Formula & Symmetry & Case & Theory & Remark & Cleavage energy E_cl [J m-2] \\
\hline
α-GeSe & Pnma & sheet, 1 layer & rev-vdW-DF2 & doubtful & 0.46 \\
ZrSeTe & P3m1 & sheet, 1 layer & DFT (LDA) & - & 0.30 \\
BiSb5Te9 & Cm & sheet, 2 layers & r2SCAN+D3(BJ) & - & 0.32 \\
YCl & No. 166 & ultrathin sheet, 2L & vdW-DF-C09 & - & 0.37 \\
La2GeBr2 & No. 166 & ultrathin sheet, 3L & r2SCAN+D3(BJ) & - & 0.21 \\
BiSbSeTe2 & No. 10 & ultrathin sheet, 2L & rev-vdW-DF2 & doubtful: the k-mesh, or the interpolation on it, may be too coarse & 0.28 \\
GeCrTe3 & No. 148 & ultrathin sheet, 2L & PET-OMat-S+D3(BJ) (machine-learned potential) & - & 0.45 \\
GaS & No. 186 & ultrathin sheet, 2L & SevenNet-l3i5+D3(BJ) (machine-learned potential) & - & 0.30 \\